We ran LDA on ordered InTe0.25S0.75 (space group Fmm2, #42) (remark: doubtful: the cell and its end members may not have kept one structure) and found that its energy of mixing from InTe and InS in the I4/mcm structure is 27.34 meV/atom.

We ran LDA on ordered InTe0.75S0.25 (space group Fmm2, #42) (remark: doubtful: the cell and its end members may not have kept one structure) and found that its energy of mixing from InTe and InS in the I4/mcm structure is 19.37 meV/atom.